compound, symmetry, system, functional, remark, ω_max(Γ) [cm⁻¹]
Pt2SeTe, -, sheet, LDA, without LO-TO splitting, 202
HfTe2, P-3m1, -1.2% strain applied along the [0001] axis, rev-vdW-DF2, without LO-TO splitting, 171